DFT results

PBEsol gives YScTa2O8 (space group P1) a mixing energy relative to YTaO4 and ScTaO4 in the P21 structure of 8.218 meV per atom.